C15 CaPd2 (Fd-3m), at 8 GPa by PBEsol => mean density of states in a window of roughly ±0.2 eV centred on E_F 0.564 states/eV per atom
TiHfCN (R3m) by LDA => mean density of states in a window of roughly ±0.2 eV centred on E_F 0.298 states/eV per atom, mean Fermi speed 6.702 10⁵ m/s
hcp Ta (P6_3/mmc, #194) by LDA => mean density of states in a window of roughly ±0.2 eV centred on E_F 1.233 states/eV per atom, mean Fermi speed 4.931 10⁵ m/s, total energy with respect to the body-centered cubic phase 308.4 meV atom⁻¹
Ti3PdSi4 (Pm, #6), +2% biaxial strain in the (001) plane by PBEsol => mean density of states in a window of roughly ±0.2 eV centred on E_F 0.680 states/eV per atom, E_strain 6.423 meV atom⁻¹, average of the two in-plane principal stresses (tension taken as positive) 3.748 GPa
TiMoN2 (P-3m1, #164) by PBE => mean density of states in a window of roughly ±0.2 eV centred on E_F 0.296 states/eV per atom, mean Fermi speed 3.576 10⁵ m/s
Ca2VTeO6 (C2/m, #12) by PBE => mean density of states in a window of roughly ±0.2 eV centred on E_F 0.449 states/eV per atom, spin polarisation near the Fermi level 100 %, highest spin magnetic moment among all atomic sites 1.001 Bohr magnetons
RuCoSi2 (P4/mmm, #123), at 6 GPa by r2SCAN => mean density of states in a window of roughly ±0.2 eV centred on E_F 0.411 states/eV per atom
NbWS2Se2 (P3m1, #156), -2.4% biaxial strain in the (0001) plane by LDA => mean density of states in a window of roughly ±0.2 eV centred on E_F 0.468 states/eV per atom
eta-Hf3N2 (R-3m), +1% uniaxial strain along [0001] by PW91 => mean density of states in a window of roughly ±0.2 eV centred on E_F 0.323 states/eV per atom
Eu3GaO (Pm-3m, #221), +3% uniaxial strain along [111] by PBE+SOC (remark: doubtful) => mean density of states in a window of roughly ±0.2 eV centred on E_F 1.788 states/eV per atom
MoWP2Cl2 (P-6m2, #187), on the lattice of MoWP2Br2 by PBE+D3(BJ) => mean density of states in a window of roughly ±0.2 eV centred on E_F 0.977 states/eV per atom
RuPd2Co3Si3 (Amm2), +1.5% shear strain between [001] and [100] by PBEsol => mean density of states in a window of roughly ±0.2 eV centred on E_F 0.880 states/eV per atom, spin polarisation near the Fermi level -29.98 %, highest spin magnetic moment among all atomic sites 0.784 Bohr magnetons, E_strain 0.850 meV atom⁻¹, shear stress 1.483 GPa
hcp Ag, +2.4% biaxial strain in the (10-10) plane by r2SCAN => mean density of states in a window of roughly ±0.2 eV centred on E_F 0.273 states/eV per atom, mean Fermi speed 14.16 10⁵ m/s, average of the two in-plane principal stresses (tension taken as positive) 2.924 GPa
IrCuAl2 (P4/mmm), on the lattice of CoCuAl2 by PBE => mean density of states in a window of roughly ±0.2 eV centred on E_F 0.246 states/eV per atom, mean Fermi speed 7.652 10⁵ m/s
LiCaPb2 (F-43m, #216) by PBE => mean density of states in a window of roughly ±0.2 eV centred on E_F 0.441 states/eV per atom, mean Fermi speed 6.113 10⁵ m/s
ZrWMo2N4 (P-3m1, #164), +2.4% biaxial strain in the (0001) plane by PW91 => mean density of states in a window of roughly ±0.2 eV centred on E_F 0.424 states/eV per atom